Relaxed structures from a DFT study of In on Hf's site near the interface of amorphous HfO2 on amorphous In3GaZn2O8

They can include metastable forms and reference structures, such as a clean host or a free molecule. Learned potentials proposed many of the starting structures, and made any amorphous part.

A periodic cell (Ga20Hf79In61O320Zn40, net moment 1 μB), relaxed in HSE06:
520
Lattice="11 11 0 -11 11 0 0 0 26.6804" pbc="T T T"
O 4.292 5.773 0.348
In 1.711 9.251 0.273
O 4.358 16.793 0.328
In 1.73 20.265 0.266
O -5.96 11.037 0.54
O 5.087 10.997 0.523
O -7.52 8.295 0.72
O 3.482 8.295 0.73
Ga 0.845 15.064 0.74
Ga 0.833 4.079 0.76
O -0.49 5.395 0.927
In -1.355 12.821 0.941
O -0.481 16.398 0.9
In -1.357 1.829 0.958
O 0.419 7.784 1.121
Zn -5.953 12.892 1.121
Zn 5.08 12.867 1.092
O 0.412 18.805 1.11
O -3.965 5.318 1.434
Zn -4.091 7.41 1.429
Zn 6.902 7.404 1.412
O -3.964 16.319 1.387
O -3.568 9.664 1.472
O 7.425 9.666 1.47
O -2.144 18.348 1.499
O -2.135 7.356 1.577
In -1.39 9.403 1.794
In -1.396 20.401 1.778
O 0.597 2.591 1.914
O 0.703 10.217 1.911
In -9.103 11.947 1.946
In 1.908 11.947 1.942
O 0.628 13.603 1.949
O 1.949 16.075 1.946
O 0.694 21.222 1.899
O 1.933 5.063 1.989
In -6.147 9.525 1.961
In 4.848 9.529 1.986
In 3.651 6.526 2.135
In 3.662 17.534 2.104
Zn -3.785 11.426 2.266
Zn 7.218 11.411 2.306
In -2.099 16.271 2.327
In -2.105 5.275 2.361
Ga 0.727 6.462 2.411
O 3.578 13.149 2.431
Zn 5.926 15.127 2.415
Zn -5.052 15.152 2.421
Ga 0.73 17.457 2.381
O -1.763 11.419 2.48
O 9.233 11.413 2.48
O -7.447 13.155 2.45
O -4.554 13.301 2.501
O 6.45 13.283 2.509
O -1.826 3.215 2.779
O -5.622 7.635 2.763
O 5.38 7.629 2.755
O -1.826 14.214 2.762
O -7.893 10.408 2.927
O 3.113 10.414 2.939
Zn 3.028 3.82 3.287
O 2.109 7.368 3.279
Zn 3.02 14.824 3.251
O 2.108 18.36 3.256
O 4.615 5.038 3.445
O 4.607 16.039 3.433
O -5.231 10.72 3.542
O 5.767 10.714 3.563
O -0.52 16.997 3.634
O -0.51 5.979 3.666
In 1.519 9.262 3.704
In 1.517 20.249 3.688
O -0.756 9.103 3.888
Zn -6.798 11.84 3.856
Zn 4.21 11.86 3.859
O -0.764 20.101 3.872
In 0.001 3.358 4.008
Zn -3.237 13.442 3.96
Zn 7.761 13.446 3.973
In 0.007 14.338 3.997
O -3.107 5.635 4.249
O -3.111 16.63 4.224
O 0.65 1.286 4.312
O 0.655 12.268 4.322
In -1.075 11.121 4.526
In 9.931 11.12 4.52
In -5.244 6.58 4.66
In 5.762 6.583 4.663
In -1.783 7.396 4.671
O 1.85 14.999 4.743
In -1.777 18.391 4.67
O 1.848 3.992 4.769
O -3.74 8.104 4.873
O 7.266 8.103 4.868
O -3.005 11.685 4.943
O 8 11.682 4.947
In -4.387 9.946 5.316
In 6.62 9.94 5.334
O -7.546 12.315 5.513
O 3.454 12.311 5.519
O -1.201 3.681 5.646
O -1.195 14.68 5.632
O 3.817 6.91 5.673
O -9.177 9.292 5.737
O -3.936 14.101 5.678
O 7.061 14.099 5.688
O 3.814 17.906 5.67
O 1.826 9.301 5.753
Ga -2.908 15.657 5.841
Ga -2.914 4.658 5.858
In 2.593 5.264 6.226
In 2.592 16.255 6.213
O -6.281 9.709 6.317
O 4.725 9.706 6.331
In -9.487 12.108 6.256
In 1.512 12.092 6.264
O -4.682 16.519 6.348
O -4.691 5.518 6.353
Ga -7.67 8.467 6.51
Ga 3.334 8.469 6.52
O -0.377 11.012 6.537
O 10.633 11.015 6.53
O -1.115 7.905 6.555
O -1.112 18.91 6.551
Ga -6.757 11.403 6.919
Ga 4.245 11.401 6.925
In -3.388 12.429 6.949
Zn -5.493 14.599 6.872
Zn 5.501 14.596 6.88
Zn 0.292 9.156 6.983
In 7.613 12.427 6.955
Zn 0.302 20.156 6.98
O -3.584 10.365 7.202
O 7.426 10.363 7.211
O -5.447 12.576 7.398
O 5.555 12.572 7.404
O -2.188 16.298 7.444
O 3.834 4.266 7.493
O -2.197 5.294 7.463
O 1.012 5.498 7.49
O 3.827 15.263 7.495
O 1.012 16.494 7.48
In -0.433 3.958 7.667
In -0.434 14.956 7.661
O 0.838 2.235 7.921
Ga -1.862 7.027 7.945
O -8.28 11.273 7.914
O 2.722 11.272 7.922
O 0.835 13.23 7.923
Ga -1.855 18.027 7.941
O -1.929 2.3 8.072
O -1.933 13.304 8.069
Zn -4.649 6.05 8.172
Zn -4.637 17.049 8.169
O 2.798 19.103 8.242
O 2.806 8.101 8.251
In -0.714 11.569 8.574
In 10.291 11.564 8.57
O -3.472 7.545 8.739
O 7.535 7.544 8.739
O -4.67 15.082 8.809
O 6.325 15.079 8.813
O 0.462 9.753 8.87
O 0.465 20.751 8.868
Zn 1.464 6.71 8.982
Zn 1.465 17.706 8.973
In -3.978 9.651 9.083
In 7.024 9.651 9.092
O -0.599 7.009 9.291
O -0.597 18.004 9.29
Zn -5.582 12.322 9.414
Zn 5.418 12.322 9.421
Zn -8.879 12.921 9.361
Zn 2.121 12.918 9.361
In 4.3 4.461 9.539
In -8.395 9.775 9.527
In 2.598 9.774 9.534
In 4.293 15.461 9.543
O -5.986 10.391 9.569
O 5.013 10.388 9.575
In -2.986 3.354 9.748
O -1.977 10.036 9.737
O 9.027 10.031 9.74
O -3.716 12.26 9.731
O 7.286 12.253 9.729
O -0.971 4.225 9.792
O -5.745 6.414 9.829
O 5.261 6.413 9.825
In -2.986 14.354 9.753
O -0.975 15.225 9.791
O -7.022 13.453 9.887
O 3.974 13.45 9.888
O 2.646 16.645 10.25
O 2.655 5.645 10.251
Ga -0.511 8.791 10.262
Ga -0.507 19.786 10.262
O -0.581 1.185 10.521
O -0.589 12.187 10.527
O 1.315 8.023 10.713
O -8.693 11.437 10.742
O 2.303 11.437 10.748
O 1.309 19.02 10.72
Ga -1.208 5.894 10.779
Ga -1.209 16.891 10.782
In -4.007 7.044 10.984
In 6.996 7.04 10.984
In 3.769 7.173 11.127
In 3.761 18.17 11.135
O 1.642 2.955 11.185
O -2.998 5.261 11.162
O -4.363 9.062 11.153
O 6.631 9.055 11.159
O 1.638 13.956 11.188
O -3 16.257 11.171
O -1.845 7.654 11.325
In -2.493 11.576 11.254
In 8.516 11.575 11.251
O -1.844 18.65 11.325
O -7.434 9.139 11.523
O 3.563 9.137 11.535
Ga -5.845 10.12 11.532
Ga 5.154 10.122 11.536
In -0.396 3.018 11.577
In -0.4 14.019 11.581
O -2.49 2.699 11.768
Zn -10.251 11.368 11.849
O -2.494 13.7 11.777
Zn 0.746 11.38 11.857
In -7.446 12.91 11.921
In 3.55 12.915 11.924
O 4.034 4.056 12.119
In 2.026 4.773 12.107
O -0.208 9.68 12.087
O 4.03 15.061 12.11
In 2.017 15.776 12.111
O -0.211 20.674 12.095
O -0.131 5.225 12.166
O -5.583 11.875 12.22
O 5.413 11.879 12.218
O -0.145 16.216 12.179
O -5.604 6.743 12.542
O 5.394 6.74 12.541
In 1.313 8.315 12.784
In 1.296 19.297 12.794
Zn -2.958 4.206 12.902
Zn -2.951 15.205 12.919
O -2.95 10.692 13.029
O 8.048 10.69 13.022
In -1.889 8.791 13.081
In -1.895 19.785 13.083
O -0.175 1.509 13.156
O 2.589 6.588 13.174
O -0.178 12.52 13.168
O 2.594 17.587 13.168
Ga 4.966 5.091 13.275
Ga 4.964 16.091 13.269
O -8.382 12.003 13.565
O 2.613 12.015 13.57
O -5.804 9.849 13.663
O 5.197 9.857 13.665
O -4.612 15.097 13.804
O 6.386 15.097 13.794
O -0.31 7.487 13.858
O -0.322 18.467 13.873
O 1.231 3.93 13.953
Zn -5.138 8.043 13.978
Zn 5.864 8.049 13.968
O 1.229 14.936 13.957
O -3.278 7.743 14.099
O 7.72 7.731 14.097
Hf -4.643 11.408 14.206
Hf 6.356 11.418 14.205
Zn -7.633 10.357 14.325
Zn 3.371 10.373 14.33
O -1.806 4.596 14.413
Hf -0.031 5.578 14.369
Hf -0.049 16.557 14.395
O -1.834 15.61 14.454
Hf 1.191 2.029 14.681
O 2.226 8.775 14.651
Zn 9.789 11.735 14.701
Zn -1.218 11.77 14.712
Hf 1.191 13.038 14.697
O 2.222 19.762 14.65
O 4.324 5.308 15.015
O 4.313 16.301 15.006
O -5.782 12.93 15.097
O 5.209 12.933 15.091
Hf 3.13 7 15.34
Hf 3.122 17.992 15.347
O -10.506 10.955 15.392
O 0.486 10.981 15.406
O -2.93 11.477 15.393
O 8.073 11.456 15.384
Zn -2.712 6.726 15.574
Zn -2.711 17.707 15.568
O -0.554 2.444 15.662
O -6.118 7.975 15.671
O 4.889 7.982 15.663
O -0.555 13.489 15.674
O 1.483 5.919 15.819
Hf -5.172 14.896 15.773
Hf 5.824 14.905 15.769
O 1.472 16.908 15.834
O -0.995 5.957 16.249
O -5.142 10.759 16.172
O 5.858 10.772 16.175
O -8.533 13.38 16.226
O 2.458 13.399 16.244
O -7.879 10.716 16.283
O 3.116 10.735 16.283
O -1.003 16.942 16.297
Hf -1.744 3.871 16.432
O -4.048 5.458 16.383
O -3.521 13.815 16.419
O 7.487 13.814 16.379
O -4.021 16.431 16.412
Hf -1.754 14.876 16.506
Hf -9.629 9.741 16.676
Hf 1.371 9.751 16.671
Hf -6.662 12.211 16.836
Hf 4.344 12.227 16.844
O -3.361 7.948 17.063
O 7.637 7.943 17.052
Hf -5.194 8.936 17.196
Hf 5.811 8.944 17.187
O 2.491 7.837 17.264
Hf -3.214 11.928 17.325
Hf 7.786 11.931 17.311
O -6.335 14.402 17.343
O 4.68 14.396 17.34
O 2.479 18.832 17.259
O -0.205 8.302 17.372
O -0.201 19.302 17.375
O 0.136 4.123 17.593
Hf 0.642 6.429 17.639
O -1.53 10.702 17.672
O 9.473 10.701 17.666
O 0.123 15.125 17.659
Hf 0.652 17.431 17.662
Hf 2.012 3.323 17.903
Hf 2.009 14.326 17.93
O -1.754 2.092 18.241
O -2.367 4.665 18.212
O -1.743 13.101 18.246
Hf -3.919 6.032 18.349
Hf -1.958 8.823 18.342
O -5.069 12.267 18.309
O 5.948 12.278 18.319
O -2.391 15.651 18.323
Hf -1.959 19.825 18.323
O -5.691 7.396 18.431
O 5.309 7.397 18.421
Hf -3.944 17.037 18.361
O -6.506 9.896 18.527
O 4.493 9.901 18.514
O -3.781 10.033 18.521
O 7.221 10.032 18.5
O -9.712 10.684 18.473
O 1.297 10.671 18.471
O 2.182 5.19 18.703
O -7.639 12.897 18.673
O 3.371 12.905 18.681
O 2.186 16.202 18.713
O 0.895 2.144 19.117
O 0.911 13.122 19.127
Hf -0.516 0.581 19.228
Hf -0.506 11.58 19.229
O 5.974 15.827 19.328
Hf -0.951 3.694 19.43
Hf -7.37 8.151 19.406
Hf 3.611 8.158 19.374
Hf -5.762 13.99 19.423
Hf 5.248 14.008 19.447
O -5.029 15.815 19.352
O -0.313 5.894 19.497
O -2.651 7.204 19.494
Hf -0.949 14.697 19.497
O -0.316 16.91 19.534
O -2.658 18.208 19.48
O 1.505 7.734 19.741
O 1.518 18.737 19.754
O -0.973 9.496 19.994
Hf -5.107 10.696 20.03
Hf 5.902 10.704 20.015
O -0.98 20.479 19.992
Hf -8.506 11.687 20.083
Hf 2.514 11.674 20.079
O -4.149 13.421 20.46
O 6.839 13.473 20.502
Hf 1.528 5.795 20.624
O 3.627 6.573 20.642
Hf 1.539 16.792 20.647
O -1.169 1.961 20.7
O -2.28 4.525 20.726
O -8.282 9.733 20.749
O 2.736 9.713 20.736
O -6.484 12.04 20.719
O 4.534 12.042 20.718
O -1.151 12.955 20.705
O 3.633 17.564 20.668
O -5.935 9.031 20.908
O 5.095 9.037 20.895
O 0.488 4.007 21.025
O -10.368 11.201 20.997
O 0.653 11.187 20.996
O 0.55 14.982 21.013
O -2.188 15.552 20.952
Hf -1.694 6.364 21.135
O -6.689 14.67 21.139
Hf -1.694 17.445 21.13
Hf 0.718 9.085 21.19
O 4.309 14.693 21.159
Hf 0.716 20.094 21.196
O 7.35 10.697 21.341
O -3.686 10.639 21.389
O -8.706 12.935 21.709
O 2.332 12.904 21.713
O 0.118 6.989 21.877
O 0.115 18.007 21.891
Hf -3.504 3.508 21.994
Hf -3.561 14.425 21.99
Hf 0.313 2.166 22.08
O -2.953 7.622 22.096
Hf 0.359 13.134 22.085
O -3.003 18.684 22.05
Hf 4.389 5.463 22.187
Hf 4.396 16.492 22.245
O -4.583 5.224 22.391
O -4.588 16.201 22.362
O 2.267 5.639 22.517
O 2.262 16.645 22.545
Hf -7.098 9.148 22.607
Hf 3.938 9.125 22.587
Hf 8.21 9.588 22.643
Hf -2.78 9.534 22.668
Hf -6.862 13.14 22.658
Hf 4.176 13.144 22.654
O 1.994 8.553 22.81
O -0.765 9.395 22.788
O 1.966 19.577 22.83
O -0.774 20.42 22.795
O -2.129 5.379 23.073
O -6.795 11.045 23.126
O 4.235 11.014 23.109
O 4.892 7.347 23.231
O 6.213 13.372 23.248
O -2.168 13.563 23.225
O -2.089 2.642 23.272
O -6.207 7.384 23.278
O -4.835 13.35 23.263
O -2.188 16.543 23.253
O 4.033 4.051 23.621
O 4.047 15.043 23.647
O 0.6 0.699 23.718
O 0.639 11.632 23.72
Hf -3.917 17.71 23.716
O 0.436 3.268 23.816
Hf -3.72 6.593 23.8
Hf 1.357 6.87 23.809
O 0.54 14.186 23.798
Hf 1.359 17.872 23.835
O 7.188 8.768 24.197
O 8.63 10.956 24.236
O -3.706 8.646 24.264
O -2.368 10.9 24.262
Hf -1.272 4.232 24.55
O -7.791 12.835 24.566
O 3.248 12.798 24.558
In -1.201 15.159 24.571
Hf -0.468 10.238 24.686
Hf -3.447 12.715 24.679
Hf 7.551 12.73 24.674
Hf -0.485 21.268 24.685
O 3.779 9.176 24.831
O -0.048 5.918 24.912
O -7.246 9.22 24.856
O -4.853 11.196 24.948
O 6.141 11.249 24.948
O -0.04 16.95 24.938
O -5.228 5.819 24.999
O 5.739 5.803 25.038
O 2.832 6.313 25.01
O 2.827 17.313 25.051
O 0.612 8.5 25.239
O 0.599 19.53 25.25
Hf 1.172 1.917 25.261
Hf -6.858 11.133 25.275
Hf 4.148 11.096 25.257
Hf 1.214 12.872 25.256
O -2.608 17.467 25.299
O -2.954 3.529 25.481
O -2.565 6.249 25.48
O -2.959 14.477 25.539
Hf 3.846 4.347 25.59
Hf -6.496 7.407 25.591
Hf 3.864 15.351 25.616
Hf 4.477 7.392 25.653
Hf -3.68 9.897 26.07
Hf 7.292 9.925 26.069
O -0.142 0.585 26.192
O -0.405 3.133 26.208
O -1.684 9.138 26.222
O -0.111 11.531 26.198
O -0.333 14.065 26.239
O -1.704 20.184 26.195
O 2.158 3.533 26.276
Zn -4.225 4.712 26.308
O 2.207 14.487 26.297
Zn -4.25 15.639 26.277
Hf -0.924 18.144 26.342
Hf -0.959 7.112 26.368
O -5.76 14.188 26.408
O 5.285 14.212 26.427
O 6.081 8.291 26.522
O -8.614 11.314 26.515
O 2.422 11.277 26.523
O -4.944 8.314 26.556
O -3.027 11.933 26.635
O 7.964 11.978 26.629
